r2SCAN run on Sc2IrCu (space group P4/mmm) finished: unit cell dimension a = 4.593 Å, length of lattice vector c = 3.169 Å
MACE-MPA-0 (machine-learned potential) run on V7Co6 (space group R-3m) (remark: without LO-TO splitting) finished: highest optical phonon frequency at Γ = 298 1/cm
r2SCAN+D3(BJ)-ATM run on ordered SnS1.6Se0.4 (space group C2/m) finished: hole conductivity effective mass (directional harmonic mean) = 0.628 m_e
r2SCAN run on Ni2CuGe4 (space group R-3m) finished: formation energy from the elements = -0.10 eV/atom
r2SCAN run on InGa2Al3SbP5 (space group R3) finished: formation energy from the elements = -0.50 eV/atom
PBEsol run on Fe6Ga2B (space group P31m), neutral antisite iron on the gallium sublattice, 27-atom supercell, elemental reference states finished: formation energy = 1.14 eV
r2SCANh run on BeZnTe2 (space group Cm) finished: calculated widest band gap in the vicinity of the Fermi level = 2.872 eV, calculated electronic gap between occupied and empty levels = 2.872 eV
PBEsol run on SrIr2Zn (space group R-3m), nickel-for-iridium substitution, 1/16 substitution finished: energy of substitution = -0.14 eV